Simulation summary

Task: estimate the DFT-HSE06 result for TlInSeBr₆ (space group I4̄, No. 82).
Answer: theoretical band gap 2.2 eV